First-principles data

[PBEsol ΔSCF on r²SCAN+rVV10 geometries] Cl-terminated Si(100)-(2×1) (one Cl per dimer atom), surface Si atom (bonded to 3 Si, and to C of the adsorbate; 1.9 Å below the adsorbate-free surface's top heavy atom) beside reacted GaEt3 (split into C4H10ClGa (with Cl from the slab, with no bond to the surface) and C2H5 (on Si)), coverage 0.85 per nm² (remark: its lab check passed, but had no case like this; other products may be lower): core-level Si 2p3/2 binding energy (from the vacuum level of the adsorbate-free surface, calibrated to one measured line) = 105.01 eV, core-level Si 2p3/2 binding-energy shift (relative to the substrate's own line) = 0.00 eV